Computed values

Within BEEF-vdW on rev-vdW-DF2 geometries, an ordered monolayer of the phosphonic acid C4H11O3P (R-PO(OH)2 → RPO3H* + ½ H2, R = butyl) on Re(0001) (clean surface) (remark: this kind of calculation missed its lab check) is found to have a grafting density σ with minimum energy per molecule (σ = 3.81, 4.36 or 5.08) of 3.81 molecules/nm².

Within r²SCAN+rVV10 on rev-vdW-DF2 geometries, an ordered monolayer of the sulfonic acid C6H6O3S (R-SO3H → RSO3* + ½ H2, R = phenyl) on Mo(110) (clean surface) (remark: this kind of calculation missed its lab check) is found to have a grafting density σ with minimum energy per molecule (σ = 3.58, 4.09 or 4.77) of 4.77 molecules/nm².

Within optB88-vdW on rev-vdW-DF2 geometries, an ordered monolayer of the alcohol C8H18O (R-OH → RO* + H*, R = octyl, H* on a surface anion) on bare rutile TiO2(110) (remark: this kind of calculation missed its lab check; sensitive to the slab's thickness; at one density or more, protons moved, so the layer isn't quite the equation's product) is found to have a grafting density σ with minimum energy per molecule (σ = 2.61, 3.49 or 5.23) of 3.49 molecules/nm².

An ordered monolayer of the carboxylic acid C13H23F3O2 (R-COOH → RCOO* + ½ H2, R = 12,12,12-trifluorododecyl) on bare RuAl(110) surface was studied in r²SCAN+rVV10 on rev-vdW-DF2 geometries (remark: this kind of calculation missed its lab check; r2SCAN+rVV10's magnetism here may be an artefact), where its energetically most favourable coverage on a per-molecule basis, of 3.19 and 3.99 equals 3.99 molecules/nm².

Within rev-vdW-DF2, an ordered monolayer of the thiol C4H10S (R-SH → RS* + H*, R = butyl, H* on a surface anion) on bare monoclinic ZrO2(001) (remark: this kind of calculation missed its lab check) is found to have an energetically most favourable coverage on a per-molecule basis, of 2.48 and 3.73 of 2.48 molecules/nm².

An ordered monolayer of the carboxylic acid C7H5F9O2 (R-COOH → RCOO* + H*, R = 1H,1H,2H,2H-perfluorohexyl, H* on a surface anion) on clean (001) surface of monoclinic HfO₂ was studied in r²SCAN+rVV10 on rev-vdW-DF2 geometries (remark: this kind of calculation missed its lab check; at one density or more, includes a rearrangement of the surface), where its grafting density σ with minimum energy per molecule (σ = 1.9, 2.53 or 3.79) equals 1.90 molecules/nm².

An ordered monolayer of the phosphonic acid C7H9O3P (R-PO(OH)2 → RPO3H* + H*, R = benzyl, H* on a surface anion) on bare (0001) surface of α-Al₂O₃ was studied in rev-vdW-DF2 (remark: this kind of calculation missed its lab check; at one density or more, protons moved, so the layer isn't quite the equation's product; at one density or more, the molecules pull a cation off the surface, and may etch it; at one density or more, includes a rearrangement of the surface), where its grafting density σ with minimum energy per molecule (σ = 2.56, 3.41 or 5.11) equals 2.56 molecules/nm².

Within rev-vdW-DF2, an ordered monolayer of the phosphonic acid C11H26NO3P (R-PO(OH)2 → RPO3H* + ½ H2, R = 11-aminoundecyl) on bare Ir(111) (remark: this kind of calculation missed its lab check) is found to have a grafting density σ with minimum energy per molecule (σ = 3.93, 4.49 or 5.24) of 3.93 molecules/nm².

An ordered monolayer of the carboxylic acid C19H38O2 (R-COOH → RCOO* + ½ H2, R = octadecyl) on bare ZrN(100) surface was studied in BEEF-vdW on rev-vdW-DF2 geometries (remark: this kind of calculation missed its lab check), where its grafting density σ with minimum energy per molecule (σ = 3.18, 3.82 or 4.77) equals 3.82 molecules/nm².

An ordered monolayer of the phosphonic acid C18H39O3P (R-PO(OH)2 → RPO3H* + ½ H2, R = octadecyl) on Ru(0001) (clean surface) was studied in optB88-vdW on rev-vdW-DF2 geometries (remark: this kind of calculation missed its lab check), where its grafting density σ with minimum energy per molecule (σ = 3.17, 3.97 or 4.54) equals 4.54 molecules/nm².

Within rev-vdW-DF2, an ordered monolayer of the carboxylic acid C3H6O2 (R-COOH → RCOO* + H*, R = ethyl, H* on a surface anion) on bare GaN(101̄0) surface (remark: this kind of calculation missed its lab check) is found to have a grafting density σ with minimum energy per molecule (σ = 2.43, 3.04 or 4.06) of 3.04 molecules/nm².

Within rev-vdW-DF2, an ordered monolayer of the amine C10H6F17N (R-NH2 → RNH2*, R = 1H,1H,2H,2H-perfluorodecyl) on bare Ag(111) (remark: this kind of calculation missed its lab check) is found to have a grafting density σ with minimum energy per molecule (σ = 2.32, 2.78 or 3.47) of 2.32 molecules/nm².

An ordered monolayer of the sulfonic acid C8H18O3S (R-SO3H → RSO3* + H*, R = octyl, H* on a surface anion) on bare MgO(100) was studied in rev-vdW-DF2 (remark: this kind of calculation missed its lab check), where its grafting density σ with minimum energy per molecule (σ = 3.25, 3.79 or 4.55) equals 3.25 molecules/nm².

An ordered monolayer of the alkyne C8H6 (R-C≡CH → RCC* + ½ H2, R = phenyl) on bare TiN(100) surface was studied in BEEF-vdW on rev-vdW-DF2 geometries (remark: this kind of calculation missed its lab check), where its grafting density σ with minimum energy per molecule (σ = 3.2, 3.74 or 4.48) equals 4.48 molecules/nm².

Within BEEF-vdW on rev-vdW-DF2 geometries, an ordered monolayer of the carboxylic acid C5H10O2 (R-COOH → RCOO* + ½ H2, R = butyl) on bare WC(0001), ending in W (remark: this kind of calculation missed its lab check; at one density or more, a carboxylate has bent over, and binds through its carbon too) is found to have a grafting density σ with minimum energy per molecule (σ = 3.9, 4.55 or 5.47) of 5.47 molecules/nm².

An ordered monolayer of the alcohol C10H5F17O (R-OH → RO* + ½ H2, R = 1H,1H,2H,2H-perfluorodecyl) on bare Al(111) was studied in BEEF-vdW on rev-vdW-DF2 geometries (remark: this kind of calculation missed its lab check), where its grafting density σ with minimum energy per molecule (σ = 2.42, 2.9 or 3.63) equals 2.42 molecules/nm².

An ordered monolayer of the carboxylic acid C7H5F9O2 (R-COOH → RCOO* + ½ H2, R = 1H,1H,2H,2H-perfluorohexyl) on Au(111) (clean surface) was studied in BEEF-vdW on rev-vdW-DF2 geometries (remark: this kind of calculation missed its lab check; without the herringbone reconstruction), where its grafting density σ with minimum energy per molecule (σ = 2.29, 2.75 or 3.43) equals 3.43 molecules/nm².

An ordered monolayer of the amine C8H19N (R-NH2 → RNH2*, R = octyl) on clean wurtzite ZnO(101̄0) was studied in optB88-vdW on rev-vdW-DF2 geometries (remark: this kind of calculation missed its lab check), where its grafting density σ with minimum energy per molecule (σ = 2.98, 3.98 or 4.47) equals 2.98 molecules/nm².

An ordered monolayer of the amine C10H6F17N (R-NH2 → RNH2*, R = 1H,1H,2H,2H-perfluorodecyl) on bare tetragonal SrTiO3(001), SrO-ended was studied in rev-vdW-DF2 (remark: this kind of calculation missed its lab check), where its grafting density σ with minimum energy per molecule (σ = 1.65, 2.2 or 3.3) equals 1.65 molecules/nm².

An ordered monolayer of the thiol C6H6S (R-SH → RS* + H*, R = phenyl, H* on a surface anion) on bare AlN(101̄0) surface was studied in r²SCAN+rVV10 on rev-vdW-DF2 geometries (remark: this kind of calculation missed its lab check), where its grafting density σ with minimum energy per molecule (σ = 2.59, 3.24 or 4.32) equals 2.59 molecules/nm².

Within r²SCAN+rVV10 on rev-vdW-DF2 geometries, an ordered monolayer of C6H6O (R-OH → RO* + H*, R = phenyl, H* on a surface anion) on adsorbate-free β-phase Ga₂O₃(010) (remark: this kind of calculation missed its lab check; at one density or more, includes a rearrangement of the surface) is found to have a grafting density σ with minimum energy per molecule (σ = 1.46, 2.91 or 4.37) of 1.46 molecules/nm².

Within BEEF-vdW on rev-vdW-DF2 geometries, an ordered monolayer of the sulfonic acid C4H10O3S (R-SO3H → RSO3* + ½ H2, R = butyl) on bare Cu(100) (remark: this kind of calculation missed its lab check) is found to have a grafting density σ with minimum energy per molecule (σ = 3.94, 4.51 or 5.26) of 3.94 molecules/nm².

An ordered monolayer of the phosphonic acid C11H25O3P (R-PO(OH)2 → RPO3H* + ½ H2, R = undecyl) on bare NiAl(110) surface was studied in optB88-vdW on rev-vdW-DF2 geometries (remark: this kind of calculation missed its lab check), where its energetically most favourable coverage on a per-molecule basis, of 3.46 and 4.33 equals 4.33 molecules/nm².

An ordered monolayer of the phosphonic acid C4H11O3P (R-PO(OH)2 → RPO3H* + ½ H2, R = butyl) on Rh(111) (clean surface) was studied in r²SCAN+rVV10 on rev-vdW-DF2 geometries (remark: this kind of calculation missed its lab check), where its grafting density σ with minimum energy per molecule (σ = 3.22, 4.02 or 4.6) equals 3.22 molecules/nm².